DFT results

Nb<sub>2</sub>CrMn in Fm-3m, (110) face, 10.8 Å thick film by PBEsol+SOC (remark: doubtful: it includes the strain energy of another functional's geometry) -> E<sub>surf</sub> 2.95 J/m2